Simulation summary

sinoite (disilicon dinitride oxide), germanium incorporated on the silicon sublattice, in its lowest form at each charge | hybrid DFT (HSE06) (remark: not checked against measurements) | relaxation volume of the defect with charge 0 4.3 Å^3 | slope of the defect formation energy versus biaxial strain in the (001) plane (tensile positive) for charge state 0 -65 meV/% | formation energy change per unit tensile strain under [100] uniaxial stress, defect charge 0 -28 meV/%
zincblende Si0.5Ge0.5, tin incorporated on the germanium sublattice, an ordered alloy, in its lowest form at each charge | DFT (r2SCAN) (remark: the same atoms are lower as another defect; not checked against measurements) | relaxation volume of the defect with charge 0 10.8 Å^3 | slope of the defect formation energy versus biaxial strain in the (001) plane (tensile positive) for charge state 0 -74 meV/% | formation energy change per unit tensile strain under [110] uniaxial stress, defect charge 0 -36 meV/%
platinum in Fm-3m, substitutional copper dopant | RPBE (remark: the same calculation in PBEsol missed its lab check) | trace of the relaxation volume tensor -3.1 Å^3 | slope of the defect formation energy versus biaxial strain in the (111) plane (tensile positive) 33 meV/% | ∂E_form/∂ε for [100] uniaxial loading with free lateral relaxation, tensile strain positive 8 meV/%
monoclinic hafnium oxide in P21/c, pair made of a hydrogen interstitial and tungsten incorporated on the hafnium sublattice, in its lowest form at each charge | hybrid DFT (HSE06) (remark: not checked against measurements) | relaxation volume of the defect with charge +1, electron chemical potential at the VBM -1.5 Å^3 | relaxation volume for q = +1, E_F at the CBM -1.4 Å^3
zincblende zinc sulfide, pair made of a missing sulfur atom and a missing sulfur atom, in its lowest form at each charge | DD-r²SCAN (remark: not checked against measurements) | relaxation volume of the defect with charge 0 -30.6 Å^3 | (dE_f/dε_∥)_min over orientations, (001) biaxial strain, tension positive, q = 0 106 meV/% | largest (most positive or least negative) strain derivative of the formation energy among defect orientations, (001) biaxial tension, q = 0 131 meV/% | strain sensitivity of the defect formation energy under [110] uniaxial tensile stress, signed minimum over orientations (q = 0) 35 meV/% | highest slope of formation energy vs. tensile strain among defect orientations, uniaxial stress along [110], charge 0 97 meV/%
β-gallium oxide, pair made of a missing gallium atom and nitrogen incorporated on the oxygen sublattice, in its lowest form at each charge | DD-r²SCAN (remark: not checked against measurements) | relaxation volume of the defect with charge +3, electron chemical potential at the VBM -0.9 Å^3 | relaxation volume for q = +3, E_F at the CBM 20.7 Å^3
magnesium oxide in Fm-3m, gallium interstitial, in the lowest form on its migration path | DFT (r2SCAN) (remark: a rival form or path lies close; not checked against measurements) | relaxation volume of the defect with charge +1, electron chemical potential at the VBM 29.5 Å^3 | relaxation volume for q = +1, E_F at the CBM 39.3 Å^3
β-silicon nitride, pair made of a missing silicon atom and phosphorus incorporated on the silicon sublattice, in its lowest form at each charge | DD-r²SCAN (remark: not checked against measurements) | relaxation volume of the defect with charge -3, electron chemical potential at the VBM 3.1 Å^3 | relaxation volume for q = -3, E_F at the CBM -3.6 Å^3 | biaxial strain coefficient of the formation energy ((001) plane, tensile strain positive) in charge state -3, Fermi energy at the valence-band maximum -76 meV/% | minimum ∂E_form/∂ε over orientations, uniaxial tension along [100] with lateral relaxation, charge state -3, Fermi level at E_v -141 meV/% | strain coefficient of the formation energy (tension positive) for uniaxial loading along [100] with free lateral relaxation, most positive over orientations, charge -3, Fermi level at E_V 105 meV/%
rhodium in Fm-3m, nitrogen interstitial, most stable site, N next to 6 Rh | DFT (r2SCAN) (remark: rough, from a coarse k-mesh) | trace of the relaxation volume tensor 8.9 Å^3
wurtzite zinc oxide, arsenic incorporated on the zinc sublattice, in its lowest form at each charge | DD-r²SCAN (remark: not checked against measurements) | relaxation volume of the defect with charge +3, electron chemical potential at the VBM 14.2 Å^3 | relaxation volume for q = +3, E_F at the CBM 21.6 Å^3 | biaxial strain coefficient of the formation energy ((001) plane, tensile strain positive) in charge state +3, Fermi energy at the valence-band maximum -188 meV/% | dE_f/dε (uniaxial stress ∥ [100], tensile ε > 0, q = +3, E_F = E_VBM) -51 meV/%
zincblende gallium arsenide, tungsten interstitial, in its lowest form at each charge | hybrid DFT (HSE06) | relaxation volume of the defect with charge +1, electron chemical potential at the VBM 8.4 Å^3 | relaxation volume for q = +1, E_F at the CBM 27.2 Å^3 | biaxial strain coefficient of the formation energy ((001) plane, tensile strain positive) in charge state +1, Fermi energy at the valence-band maximum -44 meV/% | minimum ∂E_form/∂ε over orientations, uniaxial tension along [110] with lateral relaxation, charge state +1, Fermi level at E_v -30 meV/% | strain coefficient of the formation energy (tension positive) for uniaxial loading along [110] with free lateral relaxation, most positive over orientations, charge +1, Fermi level at E_V -13 meV/%
YAl2 in Fd-3m, yttrium-on-aluminum antisite | DFT (r2SCAN) | relaxation volume in a 96-site supercell 19.2 Å^3 | QTAIM charge of the Y antisite atom 0.83 e
ordered Hf0.5Zr0.5O2 in Pc, pair made of a hydrogen interstitial and fluorine incorporated on the oxygen sublattice, an ordered alloy, in its lowest form at each charge | hybrid DFT (HSE06) (remark: the pair may not be bound; not checked against measurements) | relaxation volume of the defect with charge +2, electron chemical potential at the VBM 3.2 Å^3 | relaxation volume for q = +2, E_F at the CBM 6.7 Å^3 | biaxial strain coefficient of the formation energy ((001) plane, tensile strain positive) in charge state +2, Fermi energy at the valence-band maximum -57 meV/% | dE_f/dε (uniaxial stress ∥ [100], tensile ε > 0, q = +2, E_F = E_VBM) -63 meV/%
4H-silicon carbide, tantalum incorporated on the silicon sublattice, in its lowest form at each charge | hybrid DFT (HSE06) (remark: not checked against measurements) | relaxation volume of the defect with charge 0 8.4 Å^3 | slope of the defect formation energy versus biaxial strain in the (001) plane (tensile positive) for charge state 0 -284 meV/% | strain sensitivity of the defect formation energy under [100] uniaxial tensile stress, signed minimum over orientations (q = 0) -125 meV/% | highest slope of formation energy vs. tensile strain among defect orientations, uniaxial stress along [100], charge 0 -88 meV/%
Mo5Si3 in I4/mcm, Cl on Si's site, the 8h Si site | DFT (r2SCAN) | relaxation volume in a 192-site supercell 3.1 Å^3 | shortest defect–Mo distance 2.43 Å | off-center displacement of the Cl defect atom 0.56 Å | Bader net charge of the chlorine atom forming the defect -0.87 e
low quartz (silica), magnesium incorporated on the silicon sublattice, in its lowest form at each charge | DD-r²SCAN (remark: not checked against measurements) | relaxation volume of the defect with charge -1, electron chemical potential at the VBM 16.8 Å^3 | relaxation volume for q = -1, E_F at the CBM -3.8 Å^3
CaAl4 in I4/mmm, missing aluminum atom, site of multiplicity 4 and symmetry 4mm | DFT (r2SCAN) | relaxation volume in a 125-site supercell -17.1 Å^3
theta-alumina in C2/m, pair made of a missing oxygen atom and silicon incorporated on the aluminum sublattice, in its lowest form at each charge | hybrid DFT (HSE06) (remark: not checked against measurements) | relaxation volume of the defect with charge 0 -2.7 Å^3
L12 scandium trialuminide, aluminum-on-scandium antisite | RPBE (remark: not checked against measurements) | trace of the relaxation volume tensor 0.2 Å^3 | slope of the defect formation energy versus biaxial strain in the (001) plane (tensile positive) -2 meV/% | ∂E_form/∂ε for [100] uniaxial loading with free lateral relaxation, tensile strain positive -1 meV/%
Ni2Al3 in P-3m1, C trapped at a vacancy of Al, the lowest of the inequivalent Al sites, C next to 4 Ni and 1 Al | DFT (r2SCAN) (remark: rough, from a coarse k-mesh) | trace of the relaxation volume tensor -8.0 Å^3
dimolybdenum carbide in Pbcn, H trapped at a vacancy of Mo, H next to 3 Mo and 1 C | DFT (r2SCAN) (remark: rough, from a coarse k-mesh) | trace of the relaxation volume tensor -2.5 Å^3
tantalum disilicide in P6222, off-center O on Ta's site | DFT (r2SCAN) | relaxation volume in a 243-site supercell 0.1 Å^3 | shortest defect–Si distance 1.75 Å | off-center displacement of the O defect atom 1.35 Å | Bader net charge of the oxygen atom forming the defect -1.76 e
InGaZnO4 in P2/m, Mn on Ga's site, with its cations ordered, in its lowest form at each charge | DD-r²SCAN (remark: not checked against measurements) | relaxation volume of the defect with charge -1, electron chemical potential at the VBM 5.2 Å^3 | relaxation volume for q = -1, E_F at the CBM 1.5 Å^3
diamond (carbon), silicon interstitial, in the lowest form on its migration path | hybrid DFT (HSE06) (remark: the same calculation in r2SCAN missed its lab check) | relaxation volume of the defect with charge 0 19.0 Å^3